Computed values

transition-state theory on r2SCAN+rVV10 run on SiO2(101) surface (α-cristobalite) bearing 4.9 OH/nm² as single silanols, reaction O-Zr(C5H5)(NMe2)2* + H → O-Zr(C5H5)(NMe2)* + HNMe2 (ligand's removal by a hydrogen atom; following O-H* + ZrCp(NMe2)3 → O-Zr(C5H5)(NMe2)2* + HNMe2; the grafted Zr is bonded to one O of the surface), 1.63 nm² slab cell (remark: not checked against measurements; the surface has already gained unpaired spins) finished: log10 of the surface reaction rate constant in s⁻¹, starting from the adsorbed state, at 100 °C = 11.0, log10 of the surface reaction rate constant in s⁻¹, starting from the adsorbed state, at 200 °C = 11.5, log10 of the surface reaction rate constant in s⁻¹, starting from the adsorbed state, at 300 °C = 11.8, log10 of the surface reaction rate constant in s⁻¹, starting from the adsorbed state, at 400 °C = 12.0
transition-state theory on ωB97M-V//r2SCAN+rVV10 run on H-covered Si(110), reaction GeCl2(g) + H* → GeHCl2* (insertion in a surface bond) at a surface Si atom, 1.25 nm² cell (remark: not checked against measurements) finished: log10 of the surface reaction rate constant in s⁻¹, starting from the adsorbed state, at 800 °C = 5.7, log10 of the surface reaction rate constant in s⁻¹, starting from the adsorbed state, at 1000 °C = 6.8
transition-state theory on RPBE//r2SCAN+rVV10 run on H/Si0.5Ge0.5(100)-(2×1) at a coverage of one H on each dimer atom, etch step (*Si)Si(OH)3 + H2O(g) + H2O(g) → *SiH + H2O(g) + Si(OH)4(g) (H2O breaking the last Si-Si back bond, with a second H2O as the proton's relay; once the site has reacted with 2 H2O), 1.22 nm² cell, at the silicon atom that initially has bonds of 1.63, 1.64 and 1.65 Å to oxygen and 2.36 Å to silicon and loses the 2.36 Å bond (remark: r2SCAN+rVV10 missed its lab check on barriers; one random arrangement of the alloy) finished: log10 k (k in s⁻¹, reaction from the adsorbed state, 25 °C) = -3.8, log10 k (k in s⁻¹, reaction from the adsorbed state, 250 °C) = 3.1